hexagonal titanium carbide (TiC) (P6/mmm), with the lattice vectors of TiO | PBEsol | calculated bandgap 0.00 eV
orthorhombic PtTiGeSi (Pmn21) | PBEsol | elastic-constant Debye temperature TD 360.4 K